Simulation summary

When Fe replacing Hf in tetragonal HfSiO4 [I41/amd] (charge +1, spin 7/2, about C1 symmetry, nucleus: Fe with 6 O at 1.98 to 2.18 Å, part of the defect and with the most spin) is calculated with r2SCAN on HSE06 geometries (remark: transition-metal guests' couplings missed their lab check; the orbital term is left out, and may be large), the isotropic ⁵⁷Fe hyperfine coupling a is -13.3 MHz and the axial ⁵⁷Fe hyperfine coupling b (A∥ = a + 2b) is 0.07 MHz.